First-principles data

URhGa$_5$ in #123, uniaxial [100] strain of +1.6% by DFT-r2SCAN => minimum optical phonon frequency ω$_{min}$ at the Γ point (imaginary modes negative) 96.36 cm^-1
Sr$_2$CuO$_2$I in #166, -0.8% biaxial strain parallel to (0001) by DFT-HSE06 => calculated minimum direct band gap 4.230 eV, strain energy per atom 1.192 meV atom⁻¹, avg. in-plane stress (+ = tension) -0.810 GPa
Sn$_3$SeTe$_2$ in #15, -2.4% equibiaxial strain in (001), other strain components zero by DFT-PBEsol => strain energy per atom 12.20 meV atom⁻¹, avg. in-plane stress (+ = tension) -2.880 GPa
Nb3VN5 in Cm by DFT-r2SCAN => average volume per atom 10.8 Å³/atom
LaCuGe in P-6m2, +0.75% biaxial strain in the (0001) plane by DFT-HSE06 => calculated band-gap energy 0.00 eV
PuCoC$_2$ in #38, +2.25% equibiaxial strain in (001), other strain components zero by DFT-PBEsol => minimum optical phonon frequency ω$_{min}$ at the Γ point (imaginary modes negative) 157.7 cm^-1
MoPt2 in Immm, +1% biaxial strain in the (010) plane by MS-PBEl => D(E) averaged from about 0.2 eV below to about 0.2 eV above E$_F$ 0.584 states/eV per atom, ⟨v$_F$⟩ 5.511 10⁵ m/s, strain energy per atom 4.172 meV atom⁻¹, avg. in-plane stress (+ = tension) 4.373 GPa
Ba$_2$IrPdO$_6$ in #225 by vdW-DF => D(E) averaged from about 0.2 eV below to about 0.2 eV above E$_F$ 1.427 states/eV per atom
Ca$_2$Ni$_2$O$_5$ in #123, +3.6% equibiaxial strain in (110), other strain components zero by PET-OMAD-S (machine-learned potential) => strain energy per atom 27.65 meV atom⁻¹, avg. in-plane stress (+ = tension) 10.38 GPa
Cu$_2$MgCl$_4$ in #40 by PET-OMat-S+D3(BJ) (machine-learned potential) => E$_{form}$ -1.14 eV per atom
TiN2O6F2 in P-3m1 by rev-vdW-DF2 (remark: doubtful) => directionally averaged hole effective mass (harmonic mean) 2.267 mₑ
SbAs3Se6 in P21/m, +0.8% uniaxial strain along [100] by PET-OMAD-S+D3(BJ) (machine-learned potential) => strain energy per atom 0.238 meV atom⁻¹, uniaxial stress (+ tensile, − compressive) 0.421 GPa
Rb$_3$K$_3$Cd$_6$AsP$_5$ in #157 by DFT-HSE06 => calculated band-gap energy 0.87 eV
PbH$_3$Br in #36 by DFT (LDA) => bulk modulus 18 GPa
Ni$_6$ZnIn in #187 by PBEsol+DMFT => maximum PM-phase persistent d-shell moment 0.215 Bohr magnetons, largest instantaneous d-shell magnetic moment 1.000 Bohr magnetons, ratio of the quasiparticle effective mass to the band mass 1.959
CuInW$_2$Se$_8$ in #15 by DFT-PBEsol => E$_{form}$ -0.16 eV per atom